optB88-vdW//rev-vdW-DF2 run on the reaction Ru(C2H5)Cp(CO)2* → Ru(C2H5)Cp(CO)* + CO* on Ru(10-15) (remark: the same calculation in rev-vdW-DF2 missed its lab check) finished: intrinsic activation energy of the surface step, from the adsorbed reactant = 0.20 eV, transition-state energy relative to the gas-phase reactant = -3.13 eV
r2SCAN+rVV10//rev-vdW-DF2 run on the reaction CH3Br* → CH3* + Br* on Mo(321) (remark: the same calculation in rev-vdW-DF2 missed its lab check) finished: intrinsic activation energy of the surface step, from the adsorbed reactant = 0.13 eV, transition-state energy relative to the gas-phase reactant = -1.05 eV
optB88-vdW//rev-vdW-DF2 run on formation of RhCl(CO)* and CO* from RhCl(CO)2* on the (111) facet of Rh already carrying 7.9 CO* per nm², 1.01 nm² cell (remark: the same calculation in rev-vdW-DF2 missed its lab check on clean surfaces' barriers; an adsorbed state may be short-lived) finished: intrinsic activation energy of the surface step, from the adsorbed reactant = 0.39 eV
optB88-vdW//rev-vdW-DF2 run on the reaction CHCOH* → CCOH* + H* on Cu(111) (remark: the same calculation in rev-vdW-DF2 missed its lab check) finished: intrinsic activation energy of the surface step, from the adsorbed reactant = 1.81 eV, transition-state energy relative to the gas-phase reactant = -0.05 eV
RPBE//rev-vdW-DF2 run on breakdown of CCHCHC(C)CHC already adsorbed on iridium (111) into CCHCHCCHC* and adsorbed C (remark: the saddle is mainly another motion than the bond's breaking) finished: intrinsic activation energy of the surface step, from the adsorbed reactant = 1.61 eV
RPBE//rev-vdW-DF2 run on SiH2F2* → SiH2F* + F* on the Si-terminated tetragonal MoSi2(112) surface finished: intrinsic activation energy of the surface step, from the adsorbed reactant = 0.98 eV, transition-state energy relative to the gas-phase reactant = 1.07 eV
optB88-vdW//rev-vdW-DF2 run on CH2CCH2* dissociation to CH2CCH* + H* over ε-TaN(10-11) with N termination (remark: the same calculation in rev-vdW-DF2 missed its lab check) finished: intrinsic activation energy of the surface step, from the adsorbed reactant = 0.43 eV, transition-state energy relative to the gas-phase reactant = -2.96 eV
RPBE//rev-vdW-DF2 run on Al(CH3CH(CH2)CH3)F* → AlF* + CH3CH(CH2)CH3* on the Al-terminated γ-TiAl(110) surface finished: intrinsic activation energy of the surface step, from the adsorbed reactant = 0.54 eV
r2SCAN+rVV10//rev-vdW-DF2 run on cyclo[CH(SiCl2)CHCHCHCH]* dissociation to (Cp)* and SiCl2* over Si-terminated C49 TiSi2(021) (indexed with a < c < b) (remark: the same calculation in rev-vdW-DF2 missed its lab check) finished: intrinsic activation energy of the surface step, from the adsorbed reactant = 0.74 eV
optB88-vdW//rev-vdW-DF2 run on surface reaction CH2CCH2* → CH2CCH* + H* on the Si-terminated MnP-type RhSi(011) surface (axes b < a < c) (remark: the same calculation in rev-vdW-DF2 missed its lab check) finished: intrinsic activation energy of the surface step, from the adsorbed reactant = 1.18 eV, transition-state energy relative to the gas-phase reactant = -0.62 eV
optB88-vdW//rev-vdW-DF2 run on CH3F* → CH3* + F* on the Si-terminated tetragonal WSi2(112) surface (remark: the same calculation in rev-vdW-DF2 missed its lab check) finished: intrinsic activation energy of the surface step, from the adsorbed reactant = 0.45 eV, transition-state energy relative to the gas-phase reactant = 0.19 eV
optB88-vdW//rev-vdW-DF2 run on reaction SiN(CH3)2(a) → N(CH3)2(a) + Si(a) on TaSi2(10-12) (Si termination) (remark: the same calculation in rev-vdW-DF2 missed its lab check) finished: intrinsic activation energy of the surface step, from the adsorbed reactant = 0.75 eV